Simulation summary

We ran DFT-LDA on LaRhTe (space group F-43m) and found that its formation energy from the elements is -1.13 eV/atom. When Cu$_{3}$Au$_{3}$As$_{2}$ (space group Fmmm) is calculated with r2SCAN meta-GGA, the formation energy from the elements is 0.43 eV/atom. We ran DFT (PBEsol) on Sr2Al2O5 (space group C2/m) and found that its formation energy from the elements is -2.95 eV/atom. When NbNi (phase not stated) is measured, the formation enthalpy is -45.2 kJ/mol. We ran AM05 on NbNi (space group P4/mmm) and found that its formation energy from the elements is -0.14 eV/atom. When WNi$_{4}$Cu (space group F$\bar{4}$3m) is calculated with HSE06 hybrid DFT (remark: doubtful: it includes the strain energy of another functional's geometry), the formation energy from the elements is 0.26 eV/atom. We ran PET-MAD-S 1.6 (machine-learned potential) on TaNbMoSi6 (space group P2) and found that its formation energy from the elements is -0.46 eV/atom. When Na2ZnGeCl6 (space group R3) is calculated with vdW-DF3-opt1, the formation energy from the elements is -1.45 eV/atom. When NbZn (space group P4/mmm) is calculated with optB88-vdW, the formation energy from the elements is -0.07 eV/atom. We ran N12 on SnZnS$_{2}$ (space group R$\bar{3}$m) and found that its formation energy from the elements is -0.34 eV/atom. When Zr3ScV4Ge4 (space group I4mm) is calculated with SOGGA, the formation energy from the elements is -0.75 eV/atom. When Zr$_{2}$Pt$_{2}$GaP (space group I$\bar{4}$2d) is calculated with DFT (PBEsol), the formation energy from the elements is -1.01 eV/atom. We ran r2SCAN meta-GGA on RhAsS (space group Pca21) and found that its formation energy from the elements is -0.76 eV/atom. We ran DFT (PBEsol) on LuRhF$_{6}$ (space group R$\bar{3}$) and found that its formation energy from the elements is -2.73 eV/atom. We ran r2SCAN meta-GGA on TaNb2C2 (space group Immm) and found that its formation energy from the elements is -0.69 eV/atom. When TeAsBr (space group P6$_{3}$mc) is calculated with MACE-MPA-0+D3(BJ) (machine-learned potential), the formation energy from the elements is -0.33 eV/atom. We ran r2SCAN meta-GGA on SrSnTe$_{2}$ (space group Cm) and found that its formation energy from the elements is -1.14 eV/atom.